Simulation summary

vdW-DF-C09 gives MnFe2Pd4Co5 (Pmm2, orthorhombic) a magnetic moment of 1.5 μB per atom.
GGA-PBE predicts that GdYO2 (R3m, rhombohedral) ((0001) plane strained biaxially by -1%) has a volume of 19 Å³ per atom.
optB86b-vdW gives GeGa2Te4 (R-3m) (+1.5% uniaxial strain along [0001]) a density of states within about 0.2 eV of the Fermi level of 0.388 states/eV per atom.
GGA-PBEsol gives CuPt-ordered InP0.5As0.5 (R3m, rhombohedral) ((0001) plane strained biaxially by -1%) a lowest optical phonon at the zone centre (negative if imaginary) of 45.16 cm⁻¹.
GGA-PBEsol gives ordered Sn0.75Ge0.25O2 (C2/m, monoclinic) an electron effective mass of 0.18 electron masses.
GFN1-xTB (tight binding) gives TiGa3N4 (Pm-3m) a lowest optical phonon at the zone centre (negative if imaginary) of -184.3 cm⁻¹.
PBE+D3(BJ) gives Hf2TiS6 (C2/m, monoclinic) ((001) plane strained biaxially by -2%) an energy relative to the unstrained cell of 9.631 meV/atom and a mean in-plane stress, positive in tension of -3.756 GPa.
GGA-PBE predicts that CuInO2 (P3m1, trigonal) (P = 4 GPa) has a lattice constant a of 3.443 Å, a lattice constant c of 5.336 Å, a density of 6.377 g/cm³, a mean distance to the nearest neighbour of 2.064 Å and a mean distance from the In site to its 4 nearest neighbours of 2.122 Å.
GGA-PBE predicts that Hf2TiCrN4 (P2/m) (+3% biaxial strain in the (100) plane, other dimensions held) has a magnetic moment of 0.2 μB per atom.
AM05 gives Si8C3Ge5 (Cm, monoclinic) a density of states within about 0.4 eV of the Fermi level of 0.160 states/eV per atom.
GGA-PBE gives Y3TiO6 (Cm) a calculated band gap of 0.0 eV.
GGA-PBEsol predicts that PbSi5N8 (R-3m, rhombohedral) (remark: doubtful) has a mean electronic relative permittivity of 6.320.